compound	symmetry	system	method	result
HfPdAl	P-62c	-	r²SCAN	center of gravity of the occupied Pd d-projected DOS -4.26 eV
Cs2PbF6	Fm-3m	-	r²SCAN	electronic part of the relative permittivity at the r²SCAN level 2.13
Np2SnO2	I4/mmm	-	GGA-PBE	crystallographic density D_x 10.70 g/cm3; energy relative to the most stable decomposition products -17 meV per atom; energy of cohesion 5.89 eV atom⁻¹; N(E_F) 1.77 per eV per atom
BaBiO2Cl	P21/m	no spin	r²SCAN+rVV10	atomic volume 23.8 A^3/atom